formula & space group & case & theory & remark & on-site force constant of P (softest direction) [eV/Å²] & on-site force constant of P (intermediate direction) [eV/Å²] & on-site force constant of P (stiffest direction) [eV/Å²] \\
\hline
4H-CSi & - & P at an interstitial site, 4H structure, net charge +3 & r²SCAN & - & 22.0 & 26.3 & 26.3 \\
cubic AsB & - & P replacing B, q = +1, 1 unpaired spin & r²SCAN & rough, as its electronic state depends on the k-points & 13.9 & 13.9 & 15.0 \\
rutile GeO2 & P42/mnm & P on Ge's site, charge +1 & r²SCAN & - & 20.4 & 30.3 & 38.5 \\